When a Td-WTe2 contact to 1L WSSe (S side down) is calculated with r2SCAN+rVV10, the unrelaxed work of adhesion is 0.272 J/m^2, the height of the monolayer above the substrate surface is 3.42 Å, the contact work function is 4.49 eV and the sheet-induced vacuum level shift is -0.588 eV.

When the antimonene/gallium germanium telluride vdW heterojunction is calculated with r2SCAN+rVV10 with HSE06 band edges, the band offset CBM(antimonene) − CBM(GaGeTe) is 0.340 eV.

When strontium fluoride (110) with a niobium(111) overlayer, lattice match 4 is calculated with r2SCAN+rVV10, the shortest nearest-neighbour distance across the interface is 2.21 Å and the interface dipole potential is 2.36 eV.

We ran DFT (r2SCAN) on Mo3Ge on top of germanium(110) and found that its areal energy density of the interface is 1.35 J/m^2.

When TaRuSb(110) with a Nb3B4(001) overlayer is calculated with r2SCAN+rVV10, the shortest nearest-neighbour distance across the interface is 2.54 Å and the interface dipole potential is -0.0318 eV.

We ran r2SCAN+rVV10 with HSE06 band edges on a niobium diselenide (0001) contact on CaZn2P2(0001) (remark: this method failed a lab check: a barrier's change between two metals on one substrate) and found that its φ_Bn is 1.47 eV and its φ_Bp is 0.0227 eV.

When tin telluride (110) with a scandium(III) selenide (001) overlayer is calculated with r2SCAN+rVV10, the work of separation W_sep is 0.475 J/m^2, the shortest nearest-neighbour distance across the interface is 2.97 Å and the interface dipole potential is 0.304 eV.

We ran r2SCAN+rVV10 on cubic tantalum nitride (100) with a Ti2InN(0001) overlayer, lattice match 2 and found that its work of separation W_sep is 3.81 J/m^2, its shortest nearest-neighbour distance across the interface is 2.07 Å and its contact potential difference is 1.79 eV.